First-principles data

Hf3Ni2Si3 (space group Cmcm, no. 63), ε_biax = +0.8% in the (010) plane by DFT (r2SCAN) -> longest distance from Ni to its first shell of neighbours 2.391 Å, strain normal to the (010) plane -0.739 %
TiN (space group Fm-3m, no. 225), at the lattice parameters of ZrN by DFT (PBEsol) -> elastic constant C44 127.8 GPa, Poisson's ratio (Hill average) 0.129, longitudinal speed of sound in a polycrystal 6.837 km/s, transverse speed of sound in a polycrystal 4.463 km/s, elastic Debye temperature 639.5 K; vs experimental value: unstrained TiN (cubic, Fm-3m): Poisson's ratio = 0.19; unstrained TiN (rock-salt (B1), Fm-3m): Debye temperature = 636 K
Na3H6TaO7 (space group R3, no. 146), ε_biax = +1.6% in the (0001) plane by DFT (PBE) -> volume 10.6 Å³/atom
Si2GeO6 (space group C2, no. 5), ε_biax = +2.4% in the (001) plane by GLLB-SC -> mean electron effective mass 0.59 m_e
ReO3-type AlF3, R32 starting configuration by DFT (LDA) (remark: doubtful: it includes the strain energy of another functional's geometry) -> energy relative to the Pm-3m structure -0.01 meV/atom
AgCu2Sn (space group P-6m2, no. 187), ε_biax = +1.6% in the (0001) plane by rSCAN -> calculated band gap 0.00 eV
SiGe (space group P-3m1, no. 164) by DFT (PBE) (remark: doubtful: the gap is so narrow that the bands may be crossed or inverted) -> calculated band gap 0.02 eV; vs experimental value: Si0.5Ge0.5 (alloy, amorphous): optical gap = 1.43 eV (film, hydrogenated a-Si,Ge:H, about 50 at.% Ge, magnetron sputtered, Tauc plot)
Y2ScInN4 (space group R3m, no. 160) by PET-MAD-S 1.6 (machine-learned potential) -> formation energy -1.52 eV/atom